DFT results

When an O atom (bonded to 3 In and 1 Ga; 3.12 Å from the defect) at an O vacancy (charge 0; the missing O was bonded to 1 In, 1 Ga and 1 Zn; nearest metals In at 1.6 Å, Ga at 1.7 Å, Zn at 1.8 Å, In at 3.7 Å and Zn at 4.0 Å) in amorphous InGaZnO4 of low density (4.75 g/cm³) is calculated with HSE06 on r2SCAN geometries (remark: such values missed their lab check; a learned potential made the glass), the C_Q(¹⁷O) is -3.09 MHz.
We ran rev-vdW-DF2 on r2SCAN+rVV10 geometries on the reaction Si-O + H2 → Si-H + H-O of one molecule with one Si-O bond in Si22C22O33H66 supercell representing low-k OSG (SiCOH) with one terminal methyl per Si (site-averaged over 3 representative bonds) (remark: the same calculation in r2SCAN+rVV10 missed its lab check on reaction energies; the glass is a bond-switching model) and found that its energy of reaction from the separated gas molecule and glass, negative when energetically favored is 1.19 eV.
We ran r2SCAN+rVV10 on r2SCAN geometries on Ru_i in amorphous Hf2Si2O5N2 (charge state +3, EF at midgap, averaged over the lowest-energy site of each cell) (remark: not checked against measurements; a learned potential made the glass) and found that its solution energy referenced to bulk Ru is 4.02 eV and its formation energy with μ_Ru set to the energy of an isolated Ru atom is -2.65 eV.
When Ga-substituted wurtzite Al0.67Sc0.33N (16.7% cation-site substitution) ((0001) film, -2% biaxial strain, one Al24Sc16Ga8N48 SQS, lowest-barrier unconstrained switching path found, 48 f.u.) is calculated with PBEsol (remark: not checked against measurements), the ferroelectric switching barrier is 74.1 meV per formula unit.
We ran PBEsol on Si on the Al sublattice at the Σ5 (310)[001] symmetric tilt GB of Cu3Au-type Al3Sc (solute coverage of one atom per 1.06 nm²) (remark: not checked against measurements) and found that its Rice-Wang strengthening energy per solute atom (positive = strengthening, negative = embrittling), solute left at its as-cleaved site is -0.20 eV.
We ran RPBE-D3//r2SCAN+rVV10 on aniline adsorbed on amorphous HfO2 with 6.7 F per nm² (coverage 0.84 per nm², intact) (remark: not checked against measurements; one small patch, and a learned potential made the glass; the surface is metastable, as it has a lower form) and found that its electronic adsorption energy ΔE_ads, exothermic negative is -1.31 eV.
We ran PBEsol on r2SCAN+rVV10 geometries on a free-standing (011) slab of polar orthorhombic (Pca21) Hf0.5Zr0.5O2 with 8 cation layers (polarization along the c axis, alternating Hf/Zr layers, coverage of 5 H2O per 37 Å² on each surface) (remark: not checked against measurements) and found that its parent bulk phase energy with the monoclinic (P21/c) bulk set to zero is 55.2 meV per cation.
When the third intermediate in the aqueous oxidation of the Ga-P bond of Ga(OH)2(H2O)-PH2 (a cluster model of GaP) by Br2 (3 further explicit waters, etchant at 1 mol/L, multistep oxidation; at this point: with the bond whole and a new group other than water on the metal after the oxidant has split) is calculated with B3LYP-D4/C-PCM, the Ga–P distance to the leaving group is 2.463 angstrom, the Ga–Br bond distance (new bond) is 2.677 angstrom and the angle θ between the newly formed bond and the bond to the leaving group (LG) is 73 deg.